Calculated properties

bare Mo(110) versus amorphous Si3N4 with 4.3 NH2 and 4.3 NH per nm², initial uptake of Mo(CO)6 after the inhibitor trimethoxy(phenyl)silane (100 Pa; a layer with a one-molecule gap in each cell wherever it stays), precursor at 10 Pa | transition-state theory on optB88-vdW//r2SCAN+rVV10 (no better than guessing on published processes) (remark: r2SCAN+rVV10 missed its lab check on sticking probabilities; first steps on ideal surfaces, not a film's selectivity; one patch of a glass that a learned potential made; the slab has a lower form; this approach missed its lab check on selectivity; uptake on Mo(110) may be too high) | log10 of the relative uptake rate on Mo(110) versus Si3N4 at 150 °C 10.4 | log10 of the relative uptake rate on Mo(110) versus Si3N4 at 250 °C 9.2 | log10 of the relative uptake rate on Mo(110) versus Si3N4 at 350 °C 8.4